First-principles data

wurtzite AlN (P63mc), Ge on Al's site, net spin 0 μB at charge +1 and 1 μB at charge 0
functional: DD-r²SCAN
remark: one charge is never the lowest (negative U)
transition level above valence band (+1/0): 5.79 eV
transition level below conduction band (+1/0): 0.86 eV

amorphous Al2O3 with 7.2 OH per 100 Å² of surface, tricarbonyl(cycloheptatriene)molybdenum adsorbed on a full inhibitor layer of (dimethylamino)trimethylsilane (bound by SiMe3(NMe2) + H* → SiC3H9* + C2H7N; 2.7 per nm²), 1.11 nm² supercell, gas pressure 10 Pa
functional: transition-state theory on rev-vdW-DF2//r²SCAN+rVV10
remark: not checked against measurements; one patch of a glass that a learned potential made; the slab has a lower form; with estimated vibrations
log10 of the equilibrium fractional coverage by the intact molecule, ignoring reactions (250 °C): -8.0

Ag(111) surface carrying 6.9 adsorbed iodine atoms per nm², with no termination before adsorption, reaction I(g) → I(surface), A = 0.86 nm² per surface cell
functional: rev-vdW-DF2//r²SCAN+rVV10
remark: r2SCAN+rVV10 missed its lab check; a rebuilt layer, which a real surface needn't reach
mean reaction energy (from zero up to this coverage): -2.27 eV

Si(001)-(2×1)-H surface with SB steps (rebonded), reaction SiCl4(g) + H* → SiCl3* + HCl(g) (exchange with a surface group; the two bonds swap partners) at a surface Si atom that is rebonded to a step, lateral cell area of 4.73 nm²
functional: transition-state theory on r²SCAN+rVV10
remark: not checked against measurements; a lower path may exist
log10 of the rate constant of crossing the barrier in s⁻¹ (from the adsorbed state, 800 °C): 4.1
log10 of the rate constant of crossing the barrier in s⁻¹ (from the adsorbed state, 1000 °C): 5.5

bare Mo(110) surface, reaction MoO2Cl2 → MoO2Cl* + Cl* at a full inhibitor layer of methanethiol (bound by MeSH → CH3S* + ½ H2; 7.8 per nm²), less one molecule per cell,, slab cell with a surface area of 1.54 nm²
functional: optB88-vdW//r²SCAN+rVV10
remark: not checked against measurements
transition-state energy (relative to the separated reactants): -0.44 eV
activation barrier (from the adsorbed state): 1.75 eV

one HCl molecule on free-standing single-layer graphene with one O-substituted nanopore (six C atoms of one ring removed, 6 edge C → O), transition-state structure for through-plane transport
functional: r²SCAN+rVV10
distance of its centre of mass from the sheet's mid-plane: 0.00 Å
lateral distance of its centre of mass from the defect's centre: 0.09 Å
acute angle between the line from the molecule's Cl to its H and the sheet's normal: 90 degrees
Bader charge of the molecule: -0.01 e
shortest distance from the molecule's H to the sheet's O: 1.70 Å
shortest distance from the molecule's Cl to the sheet's O: 2.72 Å

beta-Ga2O3 (C2/m), C on O's site, on the O site with 3 Ga neighbours at a mean 1.91 Å, net spin 1 μB at charge +3 and 0 μB at charge +2, in a metastable form at charge +3
functional: HSE06
remark: it has rearranged away from the named sites; one charge is never the lowest (negative U); such values missed their lab check
relaxation energy (charge +3, from the geometry of charge +2): 1.30 eV
Huang Rhys factor (charge +3, from the geometry of charge +2): 37
effective phonon energy (charge +3, along the +3/+2 configuration coordinate): 30 meV
relaxation energy (charge +2, from the geometry of charge +3): 1.47 eV
Huang Rhys factor (charge +2, from the geometry of charge +3): 36
effective phonon energy (charge +2, along the +3/+2 configuration coordinate): 37 meV

first intermediate in the aqueous cleavage of the Si-O bond of Si(OSiH3)2(OH)-OSiH3 (a cluster model of SiO2) by HF2⁻ with NH4⁺, 3 further explicit waters, etchant at 1 mol/L, its parts already together, associative path; at this point: adduct
functional: ωB97M-V/SMD//B3LYP-D4
Si-O Wiberg bond order (bond to the leaving group): 0.53
intrinsic atomic orbital charge on the central Si: 1.88 e
intrinsic atomic orbital charge on the leaving O: -1.01 e
Si-F Wiberg bond order (new bond): 0.47

near-interface Si dangling bond with one Ge and two Si back-bonds under HfO2/SiO2 on Si-strained Si0.5Ge0.5(001), 0.6 Å into the Si0.5Ge0.5 from interface 4, the lower (001) face of Si0.5Ge0.5 against SiO2, total charge 0, reaction: Si• + H2 → Si-H + H
functional: HSE06
remark: one path at one site in one model; the released atom ends up bonded, not free; more than one step, with one saddle converged; this method missed its lab check
energy of the transition state relative to the neutral dangling bond alone and H2 in the gas: 1.36 eV

gaseous SiCl3(NHMe), name: trichloro(methylamino)silane
functional: binary-encounter-Bethe (BEB) theory on Hartree-Fock orbitals with an ωB97M-V threshold
remark: not checked against measurements
electron-impact ionization rate coefficient (Maxwellian electrons, kT = 2 eV): 2.4e-16 m³/s
electron-impact ionization rate coefficient (Maxwellian electrons, kT = 3 eV): 2.4e-15 m³/s
electron-impact ionization rate coefficient (Maxwellian electrons, kT = 5 eV): 1.8e-14 m³/s
electron-impact ionization rate coefficient (Maxwellian electrons, kT = 10 eV): 1e-13 m³/s

4H-SiC(0001) that is otherwise covered with H, reaction CH3Cl(g) → CH3* + Cl* (dissociative adsorption) at two neighbouring top atoms (bare Si and bare Si), lateral cell area of 0.98 nm²
functional: r²SCAN+rVV10
remark: this method missed its lab check on barriers; a spin crossing wasn't calculated; its electronic state is in doubt
transition-state energy (relative to the separated reactants): -0.07 eV

dissociation IrO(Me-amd)* → IrO* + Me-amd* on the Ir(111) surface, Me-amd: N,N'-dimethylacetamidinate
functional: RPBE//rev-vdW-DF2
activation barrier from the adsorbed reactant: 0.13 eV

acid dissociation [Ru(C6H5O7)(H2O)3] ⇌ [Ru(C6H5O7)(OH)(H2O)2]⁻ + H⁺ in water, ligand, in any protonation state: citrate
functional: LC-ωPBE-D3(BJ)/SMD//B3LYP-D4 with no outer waters and a literature proton hydration energy
remark: the same calculation in ωB97M-V/SMD missed its lab check; the method's mean absolute error on like measurements is 4.1 log units
pKa at 25 °C: 5.9

interface-adjacent O vacancy for o-Hf0.5Zr0.5O2(100) on a-SiO2, 3.0 Å into orthorhombic Hf0.5Zr0.5O2 from interface 1, site bonded to 2 Hf + 2 Zr
functional: r2SCAN
remark: one site in one model; a nearby site is lower; a lower state of another sort isn't counted; the same calculation in HSE06 missed its lab check
transition level above valence band of orthorhombic Hf0.5Zr0.5O2 (+2/+1): 3.28 eV

CH2CH* dissociation to CH2* and CH* on the silicon-terminated hexagonal MoSi2(10-11) surface
functional: RPBE//rev-vdW-DF2
activation barrier from the adsorbed reactant: 1.01 eV

bare Ru(0001), Cl atom (in Cl3Mo; bonded to Mo, and to 2 Ru of the surface) of the adsorbed product of the step MoCl4* → MoCl3* + Cl* (earlier: MoCl5 dissociates at its bond to Cl), coverage 0.99 per nm²
functional: r²SCAN ΔSCF on r²SCAN+rVV10 geometries
remark: its lab check passed, but had no case like this; the product may have lower forms
core-level Cl 2p3/2 binding energy (from the Fermi level, calibrated to one measured line): 198.71 eV

bare monoclinic HfO2(-111), reaction Hf(SCH3)3* + CH3SH(g) → Hf(SCH3)4* + H* (on O) at a top Hf atom (originally bonded to 6 O), 1.31 nm² cell
functional: r²SCAN+rVV10
remark: not checked against measurements; a state may be metastable; the last uptake includes an O atom's return to its site
reaction energy of the ligand's uptake: -0.76 eV

the gas-phase dissociation C5F12 → CF3CF2CF2CF2CF2 + F, parent molecule: perfluoropentane
functional: r²SCAN-D4//ωB97X-D3(BJ)
remark: not checked against measurements
bond dissociation energy at 0 K: 5.14 eV

threefold-coordinated (sp²) amorphous BN, one Xe atom, site of lowest insertion energy in one supercell, nearest atom of the unperturbed glass 3.09 Å from its center, tightest contact Xe–B 3.20 Å, thermal motion neglected
functional: r²SCAN+rVV10
remark: the glass is a bond-switching model
Bader charge of Xe: 0.03 e
largest displacement of an atom of the glass: 0.14 Å
strain energy of the glass: 0.09 eV

first intermediate (IM1) of the aqueous Ge(OH)3-OGe(OH)3 + HF reaction (Ge–O cleavage, GeO2 cluster model), 3 further explicit waters, etchant at 1 mol/L, associative path; at this point: adduct
functional: ωB97M-V/SMD//B3LYP-D4
Ge-O Wiberg bond order (bond to the leaving group): 0.54
intrinsic atomic orbital charge on the central Ge: 1.76 e
intrinsic atomic orbital charge on the leaving O: -0.92 e
Ge-F Wiberg bond order (new bond): 0.48

hydrogenated amorphous silicon carbonitride (SiCN:H) with 39% H (modelled as Si36N22C28H54), one Ar atom, at one cell's bottleneck, centred 2.05 Å from the nearest atom of the undisturbed glass, closest contact Ar to H 2.21 Å
functional: rev-vdW-DF2 on r²SCAN+rVV10 geometries
remark: not checked against measurements; the glass is a bond-switching model
barrier to permeation (highest point of the easiest path through the glass, relative to the free gas): 0.70 eV
barrier to diffusion (highest point of the easiest path through the glass, relative to the lowest site): 0.83 eV

gas-phase dissociation Zr(OEt)4⁻ → Zr(OEt)3 + OEt⁻
functional: ωB97M-V//ωB97X-D3(BJ)
remark: not checked against measurements; the ion is at best metastable
dissociation energy at 0 K: 2.78 eV

isolated La⁰–Au⁰ atom pair, lowest-energy state found, zero impact parameter, as a function of c.m. collision energy
functional: scalar-relativistic LDA
remark: not checked against measurements
distance of closest approach (at 1000 eV): 0.776 Å
distance of closest approach (at 3000 eV): 0.574 Å

Ti5Si3(0001) slab with one Al atom substituted at the Ti site 1.1 Å below its Si/Ti-terminated surface
functional: rev-vdW-DF2
remark: this method missed its lab check on pure metals; reference state: not fully relaxed
segregation energy (from the like site 3.8 Å deep, negative if this site is favored): 0.00 eV

bare TiN(100), tricarbonyl(cycloheptatriene)molybdenum adsorbed, 1.16 nm² cell, gas at 10 Pa
functional: transition-state theory on optB88-vdW//r²SCAN+rVV10
remark: not checked against measurements; the adsorbed molecule has a nearly broken bond
log10 of the equilibrium fractional coverage by the intact molecule, ignoring reactions (250 °C): 0.0

fluorine interstitial (F_i) in low-density amorphous InGaZnO4, density 4.75 g/cc, fluoride site at q = -1, bond lengths F–Zn 2.19 and 2.37 Å, F–In 2.22 Å, EF at the CBM, referenced to ½F2
functional: DD-PBE0
remark: a learned potential made the glass; not checked against measurements; one site in one model
formation energy (charge -1): -4.04 eV

β-Si3N4(0001) (6.0 NH2/nm², 6.0 NH/nm²), C atom (in C2F3O2, which has no bond to the surface; bonded to 3 F and C) of reacted CF3COOH (split into C2F3O2 (with no bond to the surface) and H (on N)), adsorbed at a surface density of 0.67 × 10¹⁴ per cm²
functional: HSE06 ΔSCF on r²SCAN+rVV10 geometries
remark: its lab check passed, but had no case like this; other products may be lower
core-level C 1s binding energy (from the vacuum level of the adsorbate-free surface, calibrated to one measured line): 296.27 eV

Si–O bond cleavage in SiF3-OSi(OH)3 (a cluster model of SiO2) by aqueous F⁻ in the presence of NH4⁺, explicit solvation by 3 extra waters, 1 molar etchant in preassociated form, associative channel
functional: PBE0-D3(BJ)/SMD//B3LYP-D4
remark: this method missed its lab check
Gibbs energy barrier at 25 °C (largest rise from the reactants or any minimum reached first): 42.5 kJ/mol
log10 of the Eyring rate per bond in s⁻¹ (25 °C, 1 mol/L of preassociated etchant): 5.4

amorphous Ga-Zn mixed oxide with a molar Ga-to-Zn ratio of 2:1, Zn atom (neighbours O at 1.93, 1.99 and 2.09 Å; H at 1.72 Å; nearest metal Zn at 2.71 Å; 1.72 Å from the defect) at interstitial H (charge -1; as H on metal; nearest metals Zn at 1.7 Å, Zn at 1.8 Å, Zn at 1.9 Å, Ga at 3.1 Å and Ga at 3.5 Å)
functional: r2SCAN
remark: not checked against measurements; a learned potential made the glass; usually not the lowest form at this charge; includes a lasting rearrangement of the glass; without the cell's charged background, about 0.2 eV higher per unit of positive charge; with the core hole its sign may differ
initial-state Zn 1s binding-energy shift (relative to its element's mean in the defect-free film): 0.34 eV
initial-state Zn 1s binding-energy shift (relative to the same atom without the defect): 0.77 eV

aqueous cleavage of the Si-N bond of Si(NH2)3-N(SiH3)2 (a cluster model of silicon nitride) by acetic acid, associative attack at 1 molar etchant, with 3 more water molecules included explicitly
functional: ωB97M-V/C-PCM//B3LYP-D4
remark: this method missed its lab check; probably overstates the barrier, as another protonated group would leave first; ωB97M-V's Si-N barriers are far below those from measured etch rates
Gibbs energy barrier at 25 °C (largest rise from the reactants or any minimum reached first): 98.3 kJ/mol
log10 of the Eyring rate per bond in s⁻¹ (25 °C, 1 mol/L of etchant): -4.4

the gas-phase dissociative electron attachment e⁻ + ClO → O + Cl⁻
functional: r²SCAN-D4//ωB97X-D3(BJ)
remark: not checked against measurements
thermochemical threshold energy at 0 K: -0.62 eV

bare W(110) surface, reaction HfCp2Cl2 → Hf(C5H5)2Cl* + Cl* (HfCp2Cl2 = dichlorobis(cyclopentadienyl)hafnium) at a full inhibitor layer of aniline (bound by aniline → C6H6N* + ½ H2; 2.0 per nm²), less one molecule per cell,, slab cell with a surface area of 1.48 nm²
functional: r²SCAN+rVV10
remark: not checked against measurements
transition-state energy (relative to the separated reactants): -1.47 eV
activation barrier (from the adsorbed state): 0.25 eV
reaction energy (from the separated reactants to the adsorbed products): -2.01 eV